Formula	Symmetry	Case	Functional	Remark	Result
palladium silver antimonide Pd2AgSb	Fm-3m	-	HSE06	-	bulk modulus 123 GPa
TiTe2	P63/mmc	-	r2SCAN+rVV10+SOC	-	density of states within about 0.2 eV of the Fermi level 0.575 states/eV per atom
AlIn2AsSb2	I-4m2	under biaxial strain of +3% in the (001) plane	PET-OMat-S (machine-learned potential)	-	mean lattice thermal conductivity at 300 K 11.34 W/(m K); lattice thermal conductivity across the c axis at 300 K 13.02 W/(m K); mean lattice thermal conductivity at 300 K with a single isotope of each element 11.39 W/(m K)
In4BP4Sb	R3m	3 GPa	r²SCAN	doubtful	density of states within about 0.2 eV of the Fermi level 0.088 states/eV per atom